Q: What does PBEsol on HSE06 geometries give for substitutional beryllium next to substitutional beryllium (Be_C–Be_C) in cubic diamond (carbon) (charge +1, spin 1/2, about Cs symmetry, nucleus: Be with 6 C at 1.60 to 1.97 Å and 1 Be at 1.84 Å, part of the defect, 3.22 Å from the atom with the most spin)?
A: The isotropic ⁹Be hyperfine coupling a is 0.55 MHz, the axial ⁹Be hyperfine coupling b (A∥ = a + 2b) is -1.07 MHz, the quadrupole coupling eQVzz/h of ⁹Be is 1.70 MHz and the net spin on the atom (in its Voronoi cell) is 0.025 electrons.

Q: What does DFT-HSE06 give for Be on Si's site next to Cl on C's site in 4H-SiC [P63mc] (4H polytype, charge 0, spin 1/2, on the hexagonal site of C and the quasi-cubic site of Si, about C1 symmetry, nucleus: Be with 3 C at 1.80 to 1.81 Å and 1 Cl at 2.23 Å, part of the defect, 3.89 Å from the atom with the most spin)?
A: The isotropic ⁹Be hyperfine coupling a is -0.01 MHz, the axial ⁹Be hyperfine coupling b (A∥ = a + 2b) is -0.10 MHz, the quadrupole coupling eQVzz/h of ⁹Be is 2.07 MHz, the field-gradient asymmetry η is 0.08, the net spin on the atom (in its Voronoi cell) is 0.003 electrons and the net p spin on the atom (in its PAW sphere) is 0.001 electrons.